* InGaZnO4 (amorphous, low density, 5.53 g/cm³), In atom (neighbours O at 2.10, 2.11 and 2.13 Å; nearest metal Zn at 3.08 Å; 2.24 Å from the defect) with the most spin in its sphere at an O vacancy holding one H (charge 0; as H on metal; the missing O was bonded to 1 In, 1 Ga and 2 Zn; nearest metals Ga at 1.9 Å, Zn at 2.0 Å, In at 2.2 Å, Zn at 2.7 Å and Ga at 3.5 Å): r²SCAN (remark: not checked against measurements; a learned potential made the glass; it may ionize in a larger cell; this method's Ga and In couplings were 30 to 70% too small in two measured radicals; the isotropic part lacks core polarization; this form is never the stable one in HSE06) ¹¹⁵In Fermi contact hyperfine coupling 6566 MHz, weakest principal hyperfine coupling to the indium-115 nucleus 6486 MHz, ¹¹⁵In hyperfine coupling tensor principal component (intermediate in magnitude) 6488 MHz, ¹¹⁵In A-tensor principal value (largest by absolute value) 6725 MHz